First-principles data

r2SCAN with HSE06 band edges predicts that the Fe_{Al} defect in Al7BN8 in Cm, no. 8 (alloy with ordered site occupancy, 4b crystallographic site with 4 adjacent nitrogen atoms, 1.90 Å away on average) (remark: less sure for a partly filled d or f shell; the host's gap may be too narrow; this method missed its lab check) has a (0/-) charge transition level above the VBM of 3.25 eV and a (0/-) charge transition level below the CBM of 1.83 eV.

DD-r2SCAN gives Fe on B's site in BN in F-43m (net spin 4 μB at charge +1 and 5 μB at charge 0, in a metastable form at charge +1) (remark: a lower electronic state was found) a (+/0) charge transition level above the VBM of 0.68 eV and a (+/0) charge transition level below the CBM of 6.00 eV.

r2SCAN with HSE06 band edges gives Cu on Al's site in YAG (Y3Al5O12) in Ia-3d (on the 16a site with 6 O neighbours at a mean 1.92 Å) (remark: less sure for a partly filled d or f shell; the carriers may be the host's own; a charge may not be stable; the host's gap may be too narrow; this method missed its lab check) a (2+/+) charge transition level above the VBM of 0.57 eV and a (2+/+) charge transition level below the CBM of 5.68 eV.

HSE06 predicts that interstitial Ta in wurtzite BeO in P63mc (remark: a lower state may be missing; not converged with the cell's size; spin-orbit coupling matters here, and is left out; less sure for a partly filled d or f shell; the host's gap may be too narrow; this method missed its lab check) has a (-/2-) charge transition level above the VBM of 7.80 eV, a (-/2-) charge transition level below the CBM of 1.77 eV, a (2-/3-) charge transition level above the VBM of 8.54 eV, a (2-/3-) charge transition level below the CBM of 1.03 eV, a (3-/5-) charge transition level above the VBM of 9.09 eV and a (3-/5-) charge transition level below the CBM of 0.47 eV.

DD-r2SCAN gives the Mg_{C}–V_{C} center in cubic diamond (carbon) (energetically preferred configuration in each charge state) (remark: the spin is unsure) a (-/2-) charge transition level above the VBM of 3.30 eV, a linear pressure coefficient of ε(-1/-2) − E_VBM of 1 meV/GPa and a pressure derivative of the (-1/-2) level depth below the conduction-band minimum of 4 meV/GPa.

r²SCAN gives In on Hf's site next to In on Hf's site in monoclinic HfO2 in P21/c (in its lowest form at each charge) (remark: the pair may not be bound; its two charges lie on unlike sites or axes; not checked against measurements) a (0/2-) charge transition level above the VBM of 0.44 eV, a linear pressure coefficient of ε(0/-2) − E_VBM of 8 meV/GPa and a pressure derivative of the (0/-2) level depth below the conduction-band minimum of -2 meV/GPa.

r2SCAN+rVV10 with HSE06 band edges predicts that the Bi_{Se} defect in monoclinic arsenic selenide in P2_1/c, no. 14 (4e site, 2-fold As coordination, ⟨d⟩ = 2.45 Å) (remark: spin-orbit coupling matters here, and is left out; this method missed its lab check) has a (+/0) charge transition level above the VBM of 0.59 eV, a (+/0) charge transition level below the CBM of 1.41 eV, a (0/-) charge transition level above the VBM of 1.10 eV and a (0/-) charge transition level below the CBM of 0.90 eV.

r2SCAN+rVV10 predicts that Mn substitutional at the Zr site of freestanding single-layer 1T-ZrSe2 (remark: the carrier is lower when delocalised; such values missed their lab check) has a (2+/0) charge transition level above the VBM of -0.61 eV, a (2+/0) charge transition level below the CBM of 1.45 eV and an ε(+2/0) − E_vac of -6.60 eV.

r2SCAN+rVV10 with HSE06 band edges gives the Re_{Ge} defect in cristobalite-like germanium diselenide in I-42d, no. 122 (remark: spin-orbit coupling matters here, and is left out; less sure for a partly filled d or f shell; a charge may not be stable) a (2+/+) charge transition level above the VBM of 0.13 eV, a (2+/+) charge transition level below the CBM of 2.24 eV, a (2-/3-) charge transition level above the VBM of 2.28 eV and a (2-/3-) charge transition level below the CBM of 0.10 eV.

HSE06 gives the Cr_{i} defect in Mg3CdTe4 in P-43m, no. 215 (ordered alloy) (remark: a lower state may be missing; spin-orbit coupling matters here, and is left out; less sure for a partly filled d or f shell; the host's gap may be too narrow; this method missed its lab check) a (2+/+) charge transition level above the VBM of 0.35 eV and a (2+/+) charge transition level below the CBM of 2.40 eV.

PBEsol on r2SCAN geometries predicts that an additional molybdenum atom in the amorphous Al2SiO5 matrix (averaged over the lowest-energy site in each cell) (remark: not checked against measurements; a learned potential made the glass; this method may prefer other sites) has a (2+/0) charge transition level above the VBM of 2.42 eV.

DD-RSH-CAM gives Ag on Ta's site in Ta3N5 in Cmcm (on the 8f site with 6 N neighbours at a mean 2.09 Å) (remark: less sure for a partly filled d or f shell; a charge may not be stable) a (4+/2+) charge transition level above the VBM of 0.18 eV and a (4+/2+) charge transition level below the CBM of 2.13 eV.